DFT results

According to r2SCAN ΔSCF on r2SCAN+rVV10 geometries, a Cl atom (bonded to W, and to Ti of the surface; Cl-W 2.41 Å, Cl-surface Ti 2.43 Å; one of 2 alike) of intact adsorbed WOCl4 on clean TiN(100) slab (areal coverage of 0.86 per square nanometer) (remark: not checked against measurements) has a core-level Cl 2p3/2 binding-energy shift (relative to Cl bonded to W in gaseous WOCl4, after adding the adsorbate-free surface's work function) of -3.97 eV, an initial-state part of the Cl 2p3/2 shift (relative to Cl bonded to W in gaseous WOCl4, after adding the adsorbate-free surface's work function) of -1.86 eV and a final-state (screening) part of the Cl 2p3/2 shift (relative to Cl bonded to W in gaseous WOCl4, after adding the adsorbate-free surface's work function) of -2.11 eV.
At the r2SCAN ΔSCF on r2SCAN+rVV10 geometries level, a Cl atom (bonded to 2 Ga of the surface) of reacted MoO2Cl2 (split into ClMoO2 (on Ga and O) and Cl (on Ga)) on bare β-Ga2O3(010) (coverage 0.73 per nm²) (remark: not checked against measurements; the surface is metastable, as it has a lower form; other products may be lower) shows a core-level Cl 2p3/2 binding-energy shift (relative to Cl bonded to Mo in gaseous MoO2Cl2) of -1.23 eV, an initial-state part of the Cl 2p3/2 shift (relative to Cl bonded to Mo in gaseous MoO2Cl2) of 0.02 eV and a final-state (screening) part of the Cl 2p3/2 shift (relative to Cl bonded to Mo in gaseous MoO2Cl2) of -1.25 eV.
According to r2SCAN ΔSCF on r2SCAN+rVV10 geometries, a Cl atom (bonded to 2 F, and to O of the surface) of intact adsorbed ClF3 on hydroxylated (-111) face of monoclinic-phase ZrO2 bearing 4.5 bridging OH groups per square nanometer (areal coverage of 0.75 per square nanometer) (remark: not checked against measurements; at best metastable, as a reacted form is lower; less sure, as electrons probably drifted into a level that the hole pulls down) has a core-level Cl 2p3/2 binding-energy shift (relative to Cl bonded to 3 F in gaseous ClF3) of -4.68 eV and a final-state (screening) part of the Cl 2p3/2 shift (relative to Cl bonded to 3 F in gaseous ClF3) of -3.02 eV.
At the PBEsol ΔSCF on r2SCAN+rVV10 geometries level, a Cl atom (in Cl3Ta; bonded to Ta) of reacted TaCl5 (split into Cl3Ta (on Ta) and 2 × Cl (on Ta)) on bare Ta(110) (coverage 0.81 per nm²) (remark: not checked against measurements; other products may be lower) shows a core-level Cl 2p3/2 binding-energy shift (relative to Cl bonded to Ta in gaseous TaCl5, a mean over 5 such atoms, after adding the adsorbate-free surface's work function) of -2.42 eV.
At the PBEsol ΔSCF on r2SCAN+rVV10 geometries level, a Cl atom (bonded to Si; Cl-Si 2.09 Å; one of 2 alike) of intact adsorbed Si2Cl6 on clean GaN(10-10) slab (areal coverage of 1.01 per square nanometer) (remark: not checked against measurements; partly dissociated, with a bond stretched by over 18%; at best metastable, as a reacted form is lower) shows a core-level Cl 2p3/2 binding-energy shift (relative to Cl bonded to Si in gaseous Si2Cl6) of -1.82 eV.
At the r2SCAN ΔSCF on r2SCAN+rVV10 geometries level, a Cl atom (bonded to Ti, and to Hf of the surface) of intact adsorbed TiCl4 on bare monoclinic HfO2(001) (coverage 0.95 per nm²) (remark: not checked against measurements; the surface is metastable, as it has a lower form; at best metastable, as a reacted form is lower) shows a core-level Cl 2p3/2 binding-energy shift (relative to Cl bonded to Ti in gaseous TiCl4) of -1.12 eV, an initial-state part of the Cl 2p3/2 shift (relative to Cl bonded to Ti in gaseous TiCl4) of 0.05 eV and a final-state (screening) part of the Cl 2p3/2 shift (relative to Cl bonded to Ti in gaseous TiCl4) of -1.17 eV.
According to HSE06 ΔSCF on r2SCAN+rVV10 geometries, a Cl atom (bonded to Ta; Cl-Ta 2.36 Å) of intact adsorbed TaCl5 on bare α-Al2O3(0001) (coverage 0.73 per nm²) (remark: not checked against measurements) has a core-level Cl 2p3/2 binding-energy shift (relative to Cl bonded to Ta in gaseous TaCl5, a mean over 5 such atoms) of -2.56 eV.
According to PBEsol ΔSCF on r2SCAN+rVV10 geometries, a Cl atom (in Cl3HOV; bonded to V; one of 2 alike) of the adsorbed product of the step O-H* + VOCl3 → O-VCl3(OH)* on OH-terminated α-cristobalite SiO2(101) bearing 4.9 single Si–OH groups per square nanometer (areal coverage of 0.61 per square nanometer) (remark: not checked against measurements; the product may have lower forms) has a core-level Cl 2p3/2 binding-energy shift (relative to Cl bonded to V in gaseous VOCl3) of -1.72 eV.
According to r2SCAN ΔSCF on r2SCAN+rVV10 geometries, a Cl atom (bonded to Mo; accepting an H bond from O; one of 4 alike) of intact adsorbed MoOCl4 on hydroxylated anatase TiO2(001) surface (4.7 terminal OH/nm²) (areal coverage of 0.78 per square nanometer) (remark: not checked against measurements; the real surface's full reconstruction is left out) has a core-level Cl 2p3/2 binding-energy shift (relative to Cl bonded to Mo in gaseous MoOCl4) of -1.39 eV, an initial-state part of the Cl 2p3/2 shift (relative to Cl bonded to Mo in gaseous MoOCl4) of -0.29 eV and a final-state (screening) part of the Cl 2p3/2 shift (relative to Cl bonded to Mo in gaseous MoOCl4) of -1.10 eV.
At the PBEsol ΔSCF on r2SCAN+rVV10 geometries level, a Cl atom (bonded to W) of intact adsorbed WOCl4 on adsorbate-free CoSi2(111) cut to expose an intact Si-Co-Si sandwich layer (areal coverage of 0.91 per square nanometer) (remark: not checked against measurements; partly dissociated, with a bond stretched by over 18%; at best metastable, as a reacted form is lower; a charge-transfer final state, so the main line may lie higher) shows a core-level Cl 2p3/2 binding-energy shift (relative to Cl bonded to W in gaseous WOCl4, after adding the adsorbate-free surface's work function) of -2.66 eV.